DFT results

- clean AlN(0001) slab with Al adatoms in 2×2 periodicity, reaction Zn(C2H5)2(g) → ZnC2H5* + C2H5* (dissociative adsorption; ZnC2H5 goes to the Al adatom and C2H5 to the Al rest atom) at an adatom and the nearest rest atom (bare Al and bare Al), simulation cell of area 1.00 nm²: HSE06-D3(BJ)//r2SCAN+rVV10 (remark: not checked against measurements) energy change on reactant adsorption (adsorbed minus separated) -1.15 eV, E$_{rxn}$ of the product vs. separated reactants -2.43 eV
- NiSi(010) (clean surface, Pnma indexing, b = shortest axis), surface Ni atom (bonded to 5 Si, and to C and Ni of the adsorbate; 0.3 Å above the adsorbate-free surface's top heavy atom) beside intact adsorbed Ni(CO)4, coverage = 0.89/nm2: r2SCAN ΔSCF on r2SCAN+rVV10 geometries (remark: its lab check passed, but had no case like this; the thin slab distorts; the surface is metastable, as it has a lower form; partly dissociated, with a bond stretched by over 18%; its calibration, in a metal, may not carry over; at best metastable, as a reacted form is lower) binding energy of the Ni 2p3/2 photoemission line (zero at the Fermi level, calibrated using one measured line) 853.39 eV
- copper [Fm$\bar{3}$m, No. 225], Ta-S pair (Ta on Cu's site and S on Cu's site), 108-site supercell, pair separation 4.56 Å, lattice-site separation 4.37 Å, 2 common host neighbors: DFT (r2SCAN) excess relaxation volume of the pair over the two separated defects combined 0.1 Å^3, largest displacement among the host lattice atoms 0.07 Å, Bader charge on Ta 1.16 e, minimum Ta-Cu distance 2.58 Å, off-centre shift of tantalum relative to its lattice site 0.02 Å, Bader charge on S -0.75 e
- an interstitial O2 molecule in amorphous In-Ga-Zn oxide (In:Ga:Zn = 2:1:3), at a site beside a void where it rests at charge 0 as a triplet O2 molecule, with O bonded to no metal, and O bonded to Zn at 2.39 Å: HISS (remark: a learned potential made the glass; not checked against measurements, and a related check on crystals missed; one site in one model; includes a lasting rearrangement of the glass) (0/2-) charge transition level below the CBM 1.24 eV, (0/1-) charge transition level below the CBM 1.35 eV, (1-/2-) charge transition level below the CBM 1.12 eV
- N vacancy near the interface of SiO$_2$ on the polar faces of Al$_{0.25}$Ga$_{0.75}$N, depth 3.2 Å in Al$_{0.25}$Ga$_{0.75}$N, interface 2 = N-polar (000$\bar{1}$) Al$_{0.25}$Ga$_{0.75}$N meeting SiO$_2$, 2 Al + 2 Ga nearest neighbours: TASK (remark: one site in one model; includes a wider rearrangement of the stack; not converged with the cell's size; the same calculation in HSE06 missed its lab check) E(+2/+1) − E$_V$, with E$_V$ of Al$_{0.25}$Ga$_{0.75}$N 0.85 eV, E(+1/0) − E$_V$, with E$_V$ of Al$_{0.25}$Ga$_{0.75}$N 3.28 eV, E(0/-1) − E$_V$, with E$_V$ of Al$_{0.25}$Ga$_{0.75}$N 3.26 eV
- solid V(C10H21O)3O (C10H21O has SMILES CC(C)(C)C(C)([O-])C(C)(C)C), crystalline molecular solid, C2/c, 4 formula units per primitive unit cell, crystallographic disorder removed in the model: rev-vdW-DF2 ⟨V–O⟩ 1.730 Å, closest approach of oxygen and hydrogen atoms in different molecules 2.49 Å, closest approach of carbon and hydrogen atoms in different molecules 2.79 Å, closest approach of hydrogen atoms in different molecules 2.24 Å
- TiN/o-Hf$_{0.5}$Zr$_{0.5}$O$_2$/TiN stack in short circuit ((001)-oriented Pca2_1 film, Ti-terminated (111) electrodes), 8 cation planes thick, ordered alloy, rock-salt TiN strained to fit the film, abrupt single-domain model, polarization counted from cubic fluorite, with Ta in place of all the outermost cations and 1/2 O added for each outermost cation at its top interface, polarized away from the top interface: LDA on r2SCAN+rVV10 geometries (remark: not checked against measurements; the film became distorted at an interface) out-of-plane electric field E$_z$ inside the film (negative if antiparallel to P) -4.9 MV/cm
- C on Si's site near the interface of Al2O3 on 4H-SiC(0001), 1.0 Å into the 4H-SiC from interface 1, the Si face, (0001), of 4H-SiC against Al2O3, at a site bonded to 3 C + 1 O: hybrid DFT (HSE06) (remark: one site in one model; a metastable level; includes a wider rearrangement of the stack; not converged with the cell's size; an unsure charge correction; this method missed its lab check; includes rebonding) total mass-weighted displacement, -1/-2 16.5 amu^½ Å
- a-In–Ga–Zn–O with cation ratio In:Ga:Zn = 2:3:1, Zn atom (bonded to 4 O; 3.51 Å from the defect) at an O vacancy holding one H (charge -1; as H on metal; the missing O was bonded to 1 In, 2 Ga and 1 Zn; nearest metals Ga at 1.6 Å, Ga at 1.8 Å, Zn at 2.5 Å, In at 2.8 Å and Ga at 3.3 Å): LAK on r2SCAN geometries (remark: such values missed their lab check; a learned potential made the glass; metals trap two of the electrons, and in HSE06 such forms are almost never as stable as charge +1) nuclear quadrupole coupling constant C_Q of ⁶⁷Zn -20.3 MHz
- the reaction SiHCl3* → SiHCl2* + Cl* on Co/Si-terminated CoSi(100) precovered with 0.6 iPr-dad per nm², 1.56 nm² cell, iPr-dad: 1,4-diisopropyl-1,4-diazabutadiene: harmonic transition-state theory on rev-vdW-DF2 (remark: this method missed its lab check on clean surfaces' barriers) log10 k$_f$(200 °C) in s⁻¹ 8.0, log10 k$_f$(300 °C) in s⁻¹ 8.9, log10 k$_f$(400 °C) in s⁻¹ 9.5, log10 of the reverse rate constant in s⁻¹ at 300 °C, per site at unit coverages 5.3, log10(reaction probability per collision from the gas) at 300 °C, site blocking by the layer ignored 0.0
- indium(III) phosphide, Sb dopant on an In site, total magnetic moment 0 μB for q = +2 and 1 μB for q = +1: HISS (remark: such values missed their lab check) classical (Franck-Condon) emission energy for radiative electron capture at charge +2 0.32 eV, vertical defect-to-conduction-band transition energy, initial charge +1 0.94 eV, E$_{em}$^vert (h⁺ capture, initial q = +1) 0.79 eV, E$_{opt}$ (vertical), hole photoionization to the valence band from charge +2 1.40 eV
- diamond (Fd-3m) with In on 1.56% of the C sites (2.8×10²¹ cm⁻³), periodic array of neutral dopants, at the undoped r2SCAN lattice, no spin-orbit coupling: HSE06 on r2SCAN geometries (remark: not checked against measurements; the valence band edge is ill-defined) theoretical mean position of the second-lowest minority-spin-channel impurity band within the gap with respect to the valence-band top 1.25 eV, theoretical lower band edge of the second-lowest minority-channel impurity band in the gap above E$_V$ 1.09 eV, theoretical E$_{top}$ − E$_{VBM}$ of the second-lowest minority-spin impurity band in the gap 1.54 eV, fractional occupancy of the second-lowest impurity band in the band gap, minority spin 52 %, In share of the second-lowest minority-spin impurity band in the gap 26 %, contribution of the neighbors of In to the second-lowest minority-spin impurity band in the gap 35 %
- alpha-aluminium oxide [R$\bar{3}$c, No. 167], Ga-Zn pair (Ga$_{Al}$–Zn$_{Al}$), charge +1, spin 1, about C1 symmetry, nucleus: O with 2 Al at 1.85 to 1.94 Å, 1 Zn at 1.92 Å and 1 Ga at 2.08 Å, 2.86 Å from the atom with the most spin: hybrid DFT (HSE06) (remark: HSE06, which gave the structure, may spread the hole too far) atomic p spin population ρ$_p$ (PAW sphere) 0.177 electrons
- indium gallium oxide (amorphous, 1 In per 2 Ga), In atom (bonded to 6 O at 2.05 to 2.36 Å), no defects, quench #8: DFT (r2SCAN) (remark: such values missed their lab check, which had only other elements; a learned potential made the glass) ¹¹⁵In quadrupolar coupling constant C_Q -348 MHz, electric-field-gradient (EFG) asymmetry η 0.14
- acid hydrolysis of the Si–N bond in the silicon nitride cluster model Si(NHSiH$_3$)$_2$F-NHSiH$_3$ by H$_3$O⁺ in aqueous solution, 1 M etchant, 3 more waters treated explicitly, associative channel: ωB97M-V/C-PCM//B3LYP-D4 (remark: this method missed its lab check; in ωB97M-V/SMD it lies below a neighboring minimum, so is no barrier from that side) G$_{rel}$ of the 2nd TS (H transfer, 25 °C, reference: reactants at infinite separation) 37.2 kJ/mol, ΔG(TS3, H transfer) vs. separated reactants at 25 °C 34.6 kJ/mol
- reaction Si(CH$_3$)$_2$(OSiH$_3$)(CH$_2$CH$_3$) + HF → SiF(CH$_3$)$_2$(CH$_2$CH$_3$) + SiH$_3$(OH) in aqueous solution, in pure water, 1 M undissociated molecules, continuum solvation only: LC-ωPBE-D3(BJ)/SMD//B3LYP-D4 (remark: checked against only a few measurements; the continuum hydrates HF too weakly) reaction Gibbs energy Δ$_r$G at 25 °C -31.9 kJ/mol